Simulation summary

With HSE06 on r²SCAN geometries, we obtain for an O atom (neighbours Ga at 1.91 Å (which has 5 O), Zn at 2.01 Å (5 O), Zn at 2.06 Å (4 O), Zn at 2.07 Å (4 O); 2.72 Å from the defect) at an O vacancy (charge 0; the missing O was bonded to 2 Ga and 1 Zn; nearest metals Ga at 1.5 Å, Ga at 1.6 Å, Zn at 2.3 Å, Zn at 3.3 Å and Ga at 3.6 Å) in amorphous gallium zinc oxide with an atomic Ga:Zn ratio of 1:1 (remark: such values missed their lab check; a learned potential made the glass) a quadrupole coupling C_Q of ¹⁷O of -2.32 MHz and a field-gradient asymmetry η of 0.73. Calculations on the reaction Ge2H5* → GeH2* + GeH3* (decomposition of an adsorbed fragment; the group's GeH3 moves to a surface Si atom that is bonded to its site, and its Ge atom bonds to a surface Si atom that is bonded to its site) at neighbouring atoms of two dimers in one row (Si-Ge2H5 and Si-H) on clean Si(001)-(2×1) apart from the reaction site (lateral cell area of 2.36 nm²) with rev-vdW-DF2//r²SCAN+rVV10 (remark: not checked against measurements; the reference surface relaxed to a lower form) yield a reaction energy (to the product, at the best site found) of -0.76 eV. Calculations on V_O with NH added near the interface between amorphous HfO$_2$ and monolayer WS$_2$ (z = 1.1 Å into amorphous HfO$_2$, with z = 0 at interface 1) with r²SCAN+rVV10 (remark: one site in one model; the passivant doesn't stay bonded at the defect; the same calculation in HSE06 missed its lab check) yield a transition level above valence band of monolayer WS2 (+2/0) of 0.60 eV. Calculations on the gas-phase TS for protolytic formation of W(OH)4Br from W(OH)3Br2 and H2O with release of HBr (doublet spin state, step 2 of the 2-step pathway) with ωB97X-D3(BJ) yield a H-Br distance (bond that the reaction forms) of 1.57 Å and a H-Br Mayer bond order (bond that the reaction forms) of 0.72. With ωB97X-D3(BJ), we obtain for the silyl-transfer reaction GaF$_3$ + SiHCl$_3$ → Ga(SiCl$_3$)F$_2$ + HF in the gas phase a Ga-F distance (reacting bond in the first reactant) of 1.73 Å, a Ga-F Mayer bond order (reacting bond in the first reactant) of 1.06, a Hirshfeld charge on the Ga in the first reactant of 0.83 e, a H-Si distance (reacting bond in the second reactant) of 1.47 Å and a H-Si Mayer bond order (reacting bond in the second reactant) of 0.94. Calculations on a C atom (in CO; bonded to O, and to 3 Ti of the surface) of the adsorbed product of the step CoCp(CO)2 → Co(C5H5)(CO)* + CO* on Ti(0001) (clean surface) (areal coverage of 0.84 per square nanometer) with RPBE ΔSCF on r²SCAN+rVV10 geometries (remark: its lab check passed, but had no case like this; the product may have lower forms) yield a core-level C 1s binding energy (from the Fermi level, calibrated to one measured line) of 283.64 eV. Calculations on an O atom (neighbours Ga at 1.85 Å (which has 5 O), Ga at 1.86 Å (5 O), Zn at 1.87 Å (4 O)) in amorphous gallium zinc oxide with an atomic Ga:Zn ratio of 2:1 (defect-free quenched configuration #2, spectral broadening 1 eV, measured ZnO peak used as the energy calibration standard) with LAK with a full core hole on r²SCAN geometries (remark: such values missed their lab check; a learned potential made the glass) yield an onset of the O K-edge absorption (where the cross-section reaches 0.25 Mb) of 532.62 eV, a centroid of the O K-edge absorption (over 528 to 548 eV) of 539.08 eV, a peak energy of the O K-edge absorption (1st of 3 peaks) of 535.3 eV, a peak energy of the O K-edge absorption (2nd of 3 peaks) of 542.7 eV and a peak energy of the O K-edge absorption (3rd of 3 peaks) of 546.9 eV. With r²SCAN on HSE06 geometries, we obtain for F on N's site next to F on N's site in wurtzite GaN (space group P63mc) (charge +1, spin 1/2, about C1 symmetry, nucleus: Ga with 4 N at 1.94 to 1.95 Å, 3.2 Å from the atom with the most spin) (remark: this charge is never the stable one) a quadrupole coupling eQVzz/h of ⁶⁹Ga of 3.69 MHz and a net spin on the atom (in its Voronoi cell) of 0.011 electrons. With r2SCAN, we obtain for an O atom (bonded to 4 In; 2.69 Å from the defect) at interstitial H (charge -1; as a hydroxyl; nearest metals Zn at 2.6 Å, In at 2.7 Å, In at 3.0 Å, In at 3.1 Å and In at 3.1 Å) in amorphous In-Ga-Zn-O (In:Ga:Zn = 2:1:1) (remark: not checked against measurements; a learned potential made the glass; metals trap two of the electrons, and in HSE06 such forms are almost never as stable as charge +1; includes a lasting rearrangement of the glass; without the cell's charged background, about 0.2 eV higher per unit of positive charge; with the core hole its sign may differ) an initial-state O 1s binding-energy shift (relative to its element's mean in the defect-free film) of 0.49 eV and an initial-state O 1s binding-energy shift (relative to the same atom without the defect) of 0.16 eV. Calculations on the reaction MoH2Cp2* → MoH2(Cp)* + (Cp)* on Si-terminated tetragonal MoSi2(112) precovered with 19.4 Mo per nm² (lateral cell area: 1.65 nm²) with rev-vdW-DF2 (remark: this method missed its lab check on clean surfaces' barriers; the surface itself rearranges; the clean surface's value is doubtful; DFT didn't follow the whole path) yield an energy of the transition state less that on the clean surface, both relative to the gas of -3.84 eV. With HSE06 on r²SCAN geometries, we obtain for an O atom (bonded to 2 Ga and 1 Zn; 3.58 Å from the defect) at interstitial H (charge -1; as a hydroxyl; nearest metals Zn at 2.4 Å, Zn at 2.5 Å, Zn at 2.6 Å, Zn at 2.6 Å and Ga at 3.2 Å) in amorphous Ga-Zn oxide (Ga:Zn = 1:2) (remark: such values missed their lab check; a learned potential made the glass; metals trap two of the electrons, and in HSE06 such forms are almost never as stable as charge +1; includes a lasting rearrangement of the glass) a quadrupole coupling C_Q of ¹⁷O of 4.76 MHz. Calculations on the Ga-vacancy pair (Ga$_\text{Zn}$–V$_\text{Zn}$) in ZnGaInO$_4$ (space group P2/m, #10) (ordered cations, spin moment of 1 μB in the +2 charge state and 0 μB in the +1 charge state) with HSE06 (remark: one charge is never the lowest (negative U); such barriers missed their lab check, and real ones can be far lower) yield a classical capture barrier from the configuration-coordinate curves (electron capture at charge +2) of 0.03 eV, a Marcus capture barrier (electron capture at charge +2) of 0.05 eV, a classical capture barrier from the configuration-coordinate curves (hole capture at charge +1) of 0.02 eV and a Marcus capture barrier (hole capture at charge +1) of 0.03 eV.